Simulation summary

According to DFT-r2SCAN, NpMg5N5 (C2/m) has a first-neighbor distance r(Np–N) of 2.13 angstrom and a first-neighbor distance r(Mg–N) of 2.15 angstrom.
At the DFT-r2SCAN level, V5CrGa2 (P-4m2) shows a NN V–V separation of 2.37 angstrom, a first-neighbor distance r(V–Cr) of 2.41 angstrom and a first-neighbor distance r(V–Ga) of 2.68 angstrom.
At the DFT-r2SCAN level, AuTi3C (P21/m) shows a first-neighbor distance r(Ti–C) of 2.08 angstrom and a first-neighbor distance r(Ti–Au) of 2.76 angstrom.
At the DFT-r2SCAN level, AmCuRa2O6 (I4/mmm) shows a first-neighbor distance r(Cu–O) of 1.95 angstrom, a first-neighbor distance r(Am–O) of 1.97 angstrom and a first-neighbor distance r(Ra–O) of 2.91 angstrom.
At the DFT-r2SCAN level, AmCu2La3O8 (P4mm) shows a first-neighbor distance r(Cu–O) of 1.99 angstrom, a first-neighbor distance r(Am–O) of 2.33 angstrom and a first-neighbor distance r(La–O) of 2.36 angstrom.
According to DFT-r2SCAN, Pd3BiAs (Immm) has a first-neighbor distance r(Pd–As) of 2.55 angstrom and a first-neighbor distance r(Pd–Bi) of 2.76 angstrom.
At the r²SCAN+U+rVV10 level, MnCeBr6 (P-31m) shows a first-neighbor distance r(Mn–Br) of 2.69 angstrom and a first-neighbor distance r(Ce–Br) of 2.79 angstrom.
At the r²SCAN+rVV10 level, CdK2Cl4 (Pbam) shows a first-neighbor distance r(Cd–Cl) of 2.54 angstrom and a first-neighbor distance r(K–Cl) of 3.05 angstrom.
According to r²SCAN+rVV10, NiLa6Cl11 (C2/m) has a first-neighbor distance r(La–Ni) of 2.41 angstrom and a first-neighbor distance r(La–Cl) of 2.88 angstrom.
According to r²SCAN+rVV10, MnAgCs2S4 (Fddd) has a first-neighbor distance r(Mn–S) of 2.14 angstrom, a first-neighbor distance r(Ag–S) of 2.48 angstrom and a first-neighbor distance r(Cs–S) of 3.44 angstrom.
At the DFT-r2SCAN level, TiCr2Na3Se6 (C2/m) shows a first-neighbor distance r(Cr–Se) of 2.57 angstrom, a first-neighbor distance r(Ti–Se) of 2.63 angstrom and a first-neighbor distance r(Na–Se) of 2.93 angstrom.
At the DFT-r2SCAN level, AlCr2VB4 (Pmmm) shows a NN B–B separation of 1.73 angstrom, a first-neighbor distance r(Cr–B) of 2.16 angstrom, a first-neighbor distance r(Al–B) of 2.25 angstrom and a first-neighbor distance r(V–B) of 2.27 angstrom.